Calculated properties

DFT (r2SCAN) gives the (010) surface of Pd3Sb2 (Ibam) (5.4 Å film) (remark: doubtful) a mean density of states in a window of roughly ±0.2 eV centred on EF of 0.659 states/eV per atom.